Cd3STe2 (P-3m1) by r2SCAN => formation enthalpy -0.47 eV per atom
ZrCuAl₂ (#123) by PET-OMat-S (machine-learned potential) => formation enthalpy -0.43 eV per atom
SrPtZn (P-6m2) by PBEsol => formation enthalpy -0.63 eV per atom
IrIn₂ (#140) by PBEsol => formation enthalpy -0.15 eV per atom
AgInSn (#107) by r2SCAN => formation enthalpy 0.10 eV per atom
Rh₄NiPtAl₆ (#139) by LDA => formation enthalpy -1.01 eV per atom
Ti₃Cu₂ (#139) by BLYP => formation enthalpy -0.09 eV per atom
Sc₂NiZn (#123) by PBEsol => formation enthalpy -0.44 eV per atom
Ba₂Zn₂OSe₂F₂ (#139) by PBEsol => formation enthalpy -2.16 eV per atom
ordered Cs₀.₅Rb₀.₅AuF₄ (#44) by SG4 => formation enthalpy -1.70 eV per atom
ordered KMgP₀.₅Sb₀.₅ (#99) by TPSS => formation enthalpy -0.64 eV per atom
HfTi₂InB (#123) by PBEsol => formation enthalpy -0.41 eV per atom